{"compound": "amorphous SiO2 with 4.1 OH/nm²", "system": "band of the umbrella of CH3 bonded to Si (2 modes per cell) at the reacting site after the step O-H* + SiMe3(OMe) → O-SiMe2(OMe)* + CH4, slab model with a cell area of 1.5 nm²", "method": "DFT (PBEsol)", "remark": "not checked against measurements; one small patch, and a learned potential made the glass; the product may have lower forms", "out-of-plane IR intensity per cell [km/mol]": 38}